Calculated properties

At the GGA-PBEsol level, NaLi$_{2}$AcSb$_{2}$ (space group No. 164) shows a compression modulus of 40 GPa. At the rVV10 level, C$_{12}$H$_{18}$Cd$_{2}$Cl$_{4}$N$_{6}$S$_{2}$ (space group No. 2) shows a compression modulus of 16 GPa. At the MACE-MPA-0 (machine-learned potential) level, Mn2W5 (space group C2/m) shows a compression modulus of 243 GPa. According to SevenNet-l3i5 (machine-learned potential), Ni2InCuSn4 (space group P-3m1) has a compression modulus of 71 GPa. According to rev-vdW-DF2, stannic selenide (SnSe$_{2}$) (space group No. 166) has a compression modulus of 28 GPa. According to SevenNet-l3i5 (machine-learned potential), Zr$_{2}$AuNiCu$_{2}$In$_{2}$ (space group No. 115) has a compression modulus of 111 GPa. At the PET-OMat-S (machine-learned potential) level, ScNbZn$_{4}$ (space group No. 216) shows a compression modulus of 99 GPa. At the PET-OMat-S (machine-learned potential) level, Sc$_{3}$CuPd (space group No. 10) shows a compression modulus of 76 GPa. According to MACE-MPA-0 (machine-learned potential), CoNi2Rh3Al6 (space group Pm) has a compression modulus of 187 GPa. According to MACE-MPA-0 (machine-learned potential), L12 niobium trialuminide has a compression modulus of 113 GPa. According to GGA-PBEsol, CoGe2 (space group I4/mmm) has a compression modulus of 136 GPa. According to MEAM (force field), Cr$_{6}$CoNi (space group No. 187) has a compression modulus of 188 GPa. According to GGA-PBEsol, TiTa (space group No. 59) has a compression modulus of 155 GPa. At the PET-OMat-S (machine-learned potential) level, CoAgBi$_{6}$ (space group No. 148) shows a compression modulus of 52 GPa. At the GAM level, KAg$_{2}$TlSe$_{2}$ (space group No. 164) shows a compression modulus of 23 GPa. At the rVV10 level, C$_{7}$H$_{5}$As (space group No. 7) shows a compression modulus of 9 GPa.